First-principles data

At the rMS-RPBEl level, Zr4SO3H4Br4 [R3m] (remark: doubtful: it includes the strain energy of another functional's geometry) shows a formation enthalpy of -1.48 eV atom⁻¹.
At the HSE06+D3 level, a two-dimensional crystal of trigonal HfW$_2$O$_8$ (hafnium tungstate) [P$\bar{3}$m1] (2-layer-thick film) shows a VBM depth below vacuum of 10.17 eV.
According to MS0, the (010) orthorhombic Ag$_2$AsSe$_3$ surface [Imm2] (film thickness 12.0 Å) (remark: doubtful) has an electron work function of 5.32 eV.
According to r²SCAN, a neutral Sc vacancy (12-fold site) in Sc5Ga2Te [Fmmm] (32-atom cell) has an average DOS within approximately ±0.4 eV of the Fermi level of 1.054 states/eV per atom.